DFT results

tetragonal LaCuIrGe2 (I-4m2, #119), cobalt substituting for iridium, 1/5 substitution; r2SCAN+rVV10; substitution energy 0.38 eV
monoclinic Sc4ZnS2 (P2_1/m, #11), phosphorus substituting for sulfur, 1/8 substitution; r2SCAN+D3(BJ)-ATM (remark: doubtful: it includes the strain energy of another functional's geometry); substitution energy 1.11 eV
NiAs-type NbS (P63/mmc), Te substituting for S, 1 in 18; GGA-PBEsol; substitution energy 2.70 eV
monoclinic barium gallate (Cc, #9), aluminum substituting for gallium (site 1 of 2), 1/8 substitution; SevenNet-0 (machine-learned potential); substitution energy -2.78 eV
cubic Mn2Co21B6 (Fm-3m, #225), aluminum substituting for boron, 1/6 substitution; r2SCAN+rVV10 (remark: doubtful: it includes the strain energy of another functional's geometry); substitution energy 2.23 eV
rhombohedral Cd7Se3Te4 (R3m, #160), sulfur substituting for tellurium (site 1 of 4), 1/12 substitution; HSE (remark: doubtful: it includes the strain energy of another functional's geometry); substitution energy -0.33 eV
Cd2Zn2S3Se (Amm2), In substituting for Zn, 1 in 8; HSE; substitution energy 1.64 eV
Hf6In5Sb (Cmmm), Zn substituting for In (site 2 of 3), 1 in 15; r²SCAN; substitution energy 0.31 eV
tetragonal HgZnSe2 (I-42d, #122), copper substituting for mercury, 1/10 substitution; HSE; substitution energy 0.85 eV
Ta8Pt (Fmmm), Zr substituting for Ta (next to 8 Ta), 1 in 32; r2SCAN+D3(BJ) (remark: doubtful: it includes the strain energy of another functional's geometry); substitution energy 0.54 eV
tetragonal ZnInAlTe4 (I-4, #82), zirconium substituting for indium, 1/5 substitution; r²SCAN; substitution energy 0.10 eV
LuSBr (Pmmn), Cl substituting for S, 1 in 8; SevenNet-l3i5+D3(BJ) (machine-learned potential); substitution energy 0.06 eV
Cs2CaI4 (I4/mmm), Se substituting for I (2-fold site), 1 in 20; SevenNet-l3i5 (machine-learned potential); substitution energy 1.80 eV
beta-MoGe2 (I4/mmm), Mn substituting for Ge, 1 in 18; GGA-PBEsol; substitution energy 1.29 eV
trigonal Ni2In3 (P-3m1, #164), antimony substituting for nickel, 1/12 substitution; AM05 (remark: doubtful: it includes the strain energy of another functional's geometry); substitution energy 2.33 eV
rhombohedral Hg3ZnTe4 (R3m, #160), vanadium substituting for zinc, 1/4 substitution; LDA (remark: doubtful: it includes the strain energy of another functional's geometry); substitution energy 1.52 eV
monoclinic Mg2SeTe (Cm, #8), indium substituting for magnesium (site 4 of 4), 1/16 substitution; r2SCAN+D3(BJ) (remark: doubtful: it includes the strain energy of another functional's geometry); substitution energy 2.42 eV
BaPtZnIn (R3m), Fe substituting for Pt, 1 in 8; r²SCAN; substitution energy 2.64 eV
rhombohedral ZrNb3C3 (R3m, #160), hafnium substituting for zirconium, 1/4 substitution; GGA-PBEsol; substitution energy -0.05 eV
Nb2C (P-3m1), Y substituting for Nb, 1 in 18; LDA (remark: doubtful: it includes the strain energy of another functional's geometry); substitution energy 1.29 eV
Hf3Ti2Se8Te2, S substituting for Se (site 1 of 8) in a sheet, 1 in 16; r2SCAN+D3(BJ); substitution energy -0.43 eV
monoclinic SrBi2O4 (C2/m, #12), barium substituting for strontium, 1/4 substitution; rev-vdW-DF2 (remark: doubtful: it includes the strain energy of another functional's geometry); substitution energy 0.18 eV
tetragonal Nb2Pd (P4/nmm, #129), tantalum substituting for niobium (next to 13 Nb and 1 Pd), 1/16 substitution; GGA-PBEsol; substitution energy -0.01 eV
trigonal Ti4Si2CN (P-3m1, #164), germanium substituting for silicon, 1/8 substitution; MACE-MPA-0 (machine-learned potential); substitution energy 0.01 eV